DFT results

rev-vdW-DF2 gives adsorbed SiH3 on silicon-terminated MoSi2(10-11) (hexagonal polymorph) (remark: some starts fell apart, so it may be short-lived) a net Bader charge on the adsorbate of -0.15 e, a work function change on adsorption (one adsorbate per 1.07 nm²) of -0.21 eV and a highest harmonic wavenumber of the adsorbate of 2131 cm-1.

harmonic transition-state theory on optB88-vdW//rev-vdW-DF2 gives the reaction COH* → OH* + C* on Al/Rh-terminated RhAl(110) (remark: the same calculation in rev-vdW-DF2 missed its lab check on barriers) a log10 of the forward rate constant in s⁻¹ (200 °C) of 3.6, a log10 of the forward rate constant in s⁻¹ (300 °C) of 5.2, a log10 of the forward rate constant in s⁻¹ (400 °C) of 6.3 and a log10 of the backward rate constant in s⁻¹ (300 °C, per site at unit coverages) of 5.9.

r2SCAN ΔSCF on r2SCAN+rVV10 geometries predicts that a Cl atom (bonded to Ti, and to Mo of the surface) of intact adsorbed TiCl4 on Mo(110), with half a layer of O in threefold hollows (2×1) (coverage 0.89 per nm²) (remark: not checked against measurements; partly dissociated, with a bond stretched by over 18%; at best metastable, as a reacted form is lower) has a core-level Cl 2p3/2 binding-energy shift (relative to Cl bonded to Ti in gaseous TiCl4, after adding the adsorbate-free surface's work function) of -2.08 eV, an initial-state part of the Cl 2p3/2 shift (relative to Cl bonded to Ti in gaseous TiCl4, after adding the adsorbate-free surface's work function) of 0.43 eV and a final-state (screening) part of the Cl 2p3/2 shift (relative to Cl bonded to Ti in gaseous TiCl4, after adding the adsorbate-free surface's work function) of -2.51 eV.

r²SCAN predicts that As on Ca's site in CaF2 (Fm-3m) (remark: this charge state isn't settled) has a Bader charge of the As atom (defect charge -4) of -1.31 e and a Bader charge of the As atom (defect charge -5) of -2.00 e.

GGA-PBEsol predicts that the asymmetric Σ3 [1-10] tilt boundary with (22-1) and (001) boundary planes in IrAl with the CsCl structure (remark: not checked against measurements) has a work of separation of 4.08 J/m².

harmonic transition-state theory on rev-vdW-DF2 predicts that the dissociation step *CCHCC → *CHC + *C2 on the (110) facet of W (remark: this method missed its lab check on barriers) has a log10 of the forward rate constant in s⁻¹ (200 °C) of 10.4, a log10 of the forward rate constant in s⁻¹ (300 °C) of 10.8, a log10 of the forward rate constant in s⁻¹ (400 °C) of 11.1 and a log10 of the backward rate constant in s⁻¹ (300 °C, per site at unit coverages) of -0.7.

HSE06 on r2SCAN geometries predicts that an O atom (bonded to 1 In, 1 Ga and 2 Zn; 3.63 Å from the defect) at an O vacancy holding two H (charge +2; as one H on metal and a hydroxyl; the missing O was bonded to 2 In and 1 Ga; nearest metals Ga at 1.8 Å, In at 2.4 Å, Zn at 2.9 Å, In at 3.0 Å and In at 3.7 Å) in amorphous InGaZnO4 cooled from the melt at 270 K/ps (remark: such values missed their lab check; a learned potential made the glass) has a quadrupole coupling C_Q of ¹⁷O of -3.05 MHz.

r²SCAN predicts that an Al atom (bonded to 3 O at 1.80 to 1.91 Å, 1 W at 2.65 Å and 1 Al at 2.81 Å; 2.4 Å into the amorphous Al2O3 from the electrode's outer plane) in a stack of W(110)/a-Al2O3/W(110) (remark: one small model of the interface; the stack has a lower, rebuilt form) has a Bader charge of Al (ground state) of 2.23 e and a gain of electrons on the atom with a core hole (in the bands within about 1 eV of the Fermi level) of 0.03.

rev-vdW-DF2 predicts that Bi on S's site in free-standing monolayer 1T-HfS2 (remark: a lower bound, as the guest's own compounds aren't counted; not checked against measurements) has a formation energy when neutral (Hf-rich, with Bi from solid Bi) of 1.11 eV and a formation energy when neutral (S-rich, with Bi from solid Bi) of 3.47 eV.

r2SCAN-D4//ωB97X-D3(BJ) predicts that the gas-phase dissociative ionization e⁻ + Hf(NMe2)2(OMe) → Hf(NMe2)2 + OCH3⁺ (rearranged) + 2 e⁻ (remark: not checked against measurements) has a thermochemical threshold energy at 0 K of 12.58 eV.

transition-state theory on r2SCAN+rVV10 gives the reaction Se-Se + HF → Se-F + H-Se of one molecule with one Se-Se bond in amorphous GeSe2 (at one 2.31 Å bond picked as typical, with the attacked Se bonded to 1 Se and 1 Ge, and the leaving Se to 1 Se and 1 Ge at an angle of 100° to the bond) (remark: not checked against measurements; a learned potential made the glass; the attacked bond doesn't fully break; no tunnelling or back reaction) a log10 of the prefactor in s⁻¹ (including the zero-point term, 900 °C) of 12.1.

PBEsol (partly with r2SCAN force constants) + T-matrix and Boltzmann transport gives Cr substituting for B in cubic BAs (F-43m, #216) (charge +1, 2 unpaired electrons, no free-carrier scattering, 1e20 defects/cm³) (remark: the same calculation in r2SCAN missed its lab check on dopants that give free carriers; leaves out scattering by the defect's spin or reorientation; from a small supercell, whose images affect the defect strongly) a mean phonon-defect scattering rate (1.5 THz) of 1.2 ns⁻¹, a mean phonon-defect scattering rate (2 THz) of 6.4 ns⁻¹, a mean phonon-defect scattering rate (3 THz) of 200 ns⁻¹, a mean phonon-defect scattering rate (4 THz) of 120 ns⁻¹, a mean phonon-defect scattering rate (6 THz) of 68 ns⁻¹ and a mean phonon-defect scattering rate (8 THz) of 50 ns⁻¹.

CCSD(T)//PBE0-D3(BJ) predicts that the gas-phase reaction Te(NiPr2)2 → TeH(NiPr2) + iPrN=CMe2 (remark: not checked against measurements) has a reaction enthalpy at 298 K of 43.8 kJ/mol.

binary-encounter-Bethe (BEB) theory on Hartree-Fock orbitals with an ωB97M-V threshold gives gaseous GaCl2(Me-amd) (name: dichloro(N,N'-dimethylacetamidinato)gallium) (remark: not checked against measurements) a total electron-impact ionization cross section at 70 eV of 21.8 Å², a total electron-impact ionization cross section at 100 eV of 21.4 Å², a total electron-impact ionization cross section at 200 eV of 17.2 Å², a total electron-impact ionization cross section at 500 eV of 10.4 Å² and a total electron-impact ionization cross section at 1000 eV of 6.37 Å².

scalar-relativistic MP2 predicts that an isolated pair of neutral Mo and Os atoms (lowest electronic state found, relative to the separate atoms) (remark: not checked against measurements; less sure, as one determinant describes the pair poorly) has an interaction energy (0.4 Å apart) of 7314.1 eV and an interaction energy (1 Å apart) of 223.6 eV.

harmonic transition-state theory on RPBE//rev-vdW-DF2 gives the bond-breaking step that turns adsorbed SiClF2 into adsorbed SiF2 plus chlorine adatom on Ni/Si-terminated NiSi(111) a log10 of the forward rate constant in s⁻¹ (200 °C) of 8.6, a log10 of the forward rate constant in s⁻¹ (300 °C) of 9.3, a log10 of the forward rate constant in s⁻¹ (400 °C) of 9.8 and a log10 of the backward rate constant in s⁻¹ (300 °C, per site at unit coverages) of 5.6.

transition-state theory on rev-vdW-DF2//r2SCAN+rVV10 predicts that the reaction C6H11O* + H2O → C6H12O + OH* at a full inhibitor layer of 3-hexyne (bound by hexyne + H* → C6H11*; 2.8 per nm²) on Cu2O(100) with 5.6 bridging OH per nm² (a model of copper's native oxide) (1.43 nm² cell, gas at 10 Pa) (remark: r2SCAN+rVV10 missed its lab check on layers' densities and losses; the reference surface relaxed to a lower form) has a log10 of the reverse rate constant in s⁻¹ (250 °C) of 11.0 and a log10 of the reaction probability per collision (250 °C) of -8.6.

r²SCAN gives Pt on W's site in amorphous W2N (mean over sites) (remark: not checked against measurements; a learned potential made the glass; some hops differ from the host atom's; sites were chosen for an easy hop of the host's atom) a binding energy to a neighbouring W vacancy (positive if they attract) of 0.06 eV.

r2SCAN+rVV10 gives tricarbonyl(cycloheptatriene)molybdenum adsorbed on amorphous TiO2 with 4.1×10¹⁴ OH/cm² (1.46 nm² cell) (remark: one patch of a glass that a learned potential made) a change in the cell's dipole moment on adsorption (positive if its positive end points outward) of 0.42 e Å, a zero-point correction to the adsorption energy of 0.03 eV and a harmonic entropy of adsorption (250 °C, 1 bar) of -200 J/(mol K).

rev-vdW-DF2 predicts that the reaction Al(N(CH3)2)3* + Ti(N(CH3)2)2Cl2* → Al(N(CH3)2)3Cl* + Ti(N(CH3)2)2Cl* on Al-terminated Al3Ti(110) (remark: this method puts whole depositions too far uphill) has a reaction energy (each species adsorbed separately) of 0.30 eV.

scalar-relativistic r2SCAN predicts that the calcium–iridium neutral-atom pair in isolation (lowest electronic state found, classical scattering by the repulsive part of the potential, Ca striking Ir at rest, by laboratory energy) (remark: not checked against measurements) has a nuclear stopping cross section (at 121 eV) of 141 eV Å², a nuclear stopping cross section (at 363 eV) of 274 eV Å², a nuclear stopping cross section (at 1209 eV) of 518 eV Å² and a nuclear stopping cross section (at 3626 eV) of 819 eV Å².

ωB97M-V/SMD//B3LYP-D4 with 12 explicit outer waters and a learned potential's vibrations gives the aqueous conversion of [Cd(HPO4)(H2O)5] (octahedral, singlet, ligand bound by 1 phosphoryl O, protonated at phosphoryl O) to [Cd(HPO4)(H2O)6] (pentagonal bipyramidal, singlet, ligand bound by 1 phosphoryl OH, protonated at coordinated phosphoryl O) (balanced by liquid water; ligand, in any protonation state: phosphate) (remark: not checked against measurements; unsure by about 10 kJ/mol) a standard Gibbs energy change at 25 °C of 28.0 kJ/mol.

optB88-vdW//rev-vdW-DF2 gives Cl transfer to the surface (Si2Cl6* → SiCl2SiCl3* + Cl*) on the Si-terminated CoSi2(111) slab with a preadsorbed Co layer of 2.7 atoms nm⁻² (1.12 nm² cell) (remark: the same calculation in rev-vdW-DF2 missed its lab check on clean surfaces' barriers; DFT didn't follow the whole path; the saddle is mainly another motion than the bond's breaking; it binds differently on the clean surface) an energy of the transition state less that on the clean surface, both relative to the gas of -1.37 eV.

r²SCAN gives Au on Si's site next to Te on Si's site in diamond cubic Si (Fd-3m) (net spin 2 μB at charge +1 and 1 μB at charge 0) (remark: the spin is unsure; such values missed their lab check) a relaxation energy (charge +1, from the geometry of charge 0) of 0.14 eV, a Huang Rhys factor (charge +1, from the geometry of charge 0) of 9.3, an effective phonon energy (charge +1, along the +1/0 configuration coordinate) of 15 meV, a relaxation energy (charge 0, from the geometry of charge +1) of 0.11 eV, a Huang Rhys factor (charge 0, from the geometry of charge +1) of 7.8 and an effective phonon energy (charge 0, along the +1/0 configuration coordinate) of 14 meV.